Calculations on the BiLa3O2 (001) surface (I4/mmm) with DFT (r2SCAN) yield a γ_surf of 0.69 J m-2.
Calculations on Sn6Mn6La (P6/mmm) with DFT (r2SCAN) (remark: the magnetic order is undecided) yield a site magnetic moment (max.) of 3.85 Bohr magnetons, a Js of 0.94 T, a magnitude of the spin polarization at the Fermi level of 34 % and an energy of the lowest non-ferromagnetic order relative to the ferromagnetic state of 3 meV per magnetic atom.